Calculated properties

When MnCl2 (Pbcn) is calculated with r2SCAN+U+rVV10, the average altermagnetic (AM) splitting of opposite-spin bands is 0.050 eV and the energy of the lowest non-altermagnetic order relative to the lowest altermagnetic order is 9.5 meV per magnetic atom. We ran r2SCAN+rVV10 on NiFe(CN₂)₂ (P-6m2) and found that its average altermagnetic (AM) splitting of opposite-spin bands is 0.001 eV and its energy of the lowest non-altermagnetic order relative to the lowest altermagnetic order is 25.3 meV per magnetic atom.